Simulation summary

| compound | system | functional | remark | result |
|---|---|---|---|---|
| OH-terminated amorphous HfO$_{2}$ (6.7 OH nm⁻²) | inhibitor layer of diethyl disulfide (bound by Et2S2 → Et2S2*), supercell area of 1.19 nm² | r²SCAN+rVV10 | this method missed its lab check on layers' densities and losses; one more molecule would fit; one patch of a glass that a learned potential made; this layer may not form | saturation coverage (until sites run out or further molecules gain over 0.5 eV less than the first) 0.8 molecules per nm² |
| bare TiN(100) | inhibitor layer of ethanethiol (bound by EtSH → C2H5S* + ½ H2), 1.78 nm² cell | RPBE//r²SCAN+rVV10 | r2SCAN+rVV10 missed its lab check on layers' densities and losses | saturation coverage (until sites run out or further molecules gain over 0.6 eV less than the first) 4.5 molecules per nm² |
| bare Ru(0001) | inhibitor layer of HCOOH (bound by HCOOH → CHO2* + ½ H2), 1.57 nm² cell | r²SCAN+rVV10 | this method missed its lab check on layers' densities and losses | saturation coverage (until sites run out or further molecules gain over 1.2 eV less than the first) 7.6 molecules per nm² |
| OH-terminated amorphous SiO$_{2}$ (4.1 OH nm⁻²) | inhibitor layer of hexamethyldisilazane (bound by SiMe3(NHSiMe3) + H* → SiC3H9* + SiC3H11N), supercell area of 1.45 nm² | HSE06-D3(BJ)//r²SCAN+rVV10 | r2SCAN+rVV10 missed its lab check on layers' densities and losses; one patch of a glass that a learned potential made; the slab has a lower form | saturation coverage (until sites run out or further molecules gain over 0.5 eV less than the first) 2.8 molecules per nm² |
| amorphous Al2O3 with 7.2 OH per nm² | inhibitor layer of pyridine (bound by pyridine → pyridine*), 1.11 nm² cell | ωB97M-V//r²SCAN+rVV10 | r2SCAN+rVV10 missed its lab check on layers' densities and losses; one more molecule would fit; one patch of a glass that a learned potential made; the slab has a lower form | saturation coverage (until sites run out or further molecules gain over 0.5 eV less than the first) 0.9 molecules per nm² |
| hydroxylated monoclinic ZrO2(-111), with 4.5 bridging OH per nm² | inhibitor layer of butylphosphonic acid (bound by BuPO3H2 + OH* → PC4H10O3* + H2O), 1.33 nm² cell | r²SCAN+rVV10 | this method missed its lab check on layers' densities and losses | saturation coverage (until sites run out or further molecules gain over 1.0 eV less than the first) 4.5 molecules per nm² |
| bare Cu(100) | inhibitor layer of aniline (bound by aniline → C6H6N* + ½ H2), 1.01 nm² cell | r²SCAN+rVV10 | this method missed its lab check on layers' densities and losses | saturation coverage (until sites run out or further molecules gain over 0.6 eV less than the first) 3.9 molecules per nm² |
| pristine Mo(110) | inhibitor layer of 2,2,6,6-tetramethyl-3,5-heptanedione (enol) (bound by Hthd → C11H19O2* + ½ H2), supercell area of 1.54 nm² | optB88-vdW//r²SCAN+rVV10 | r2SCAN+rVV10 missed its lab check on layers' densities and losses | saturation coverage (until sites run out or further molecules gain over 2.0 eV less than the first) 2.0 molecules per nm² |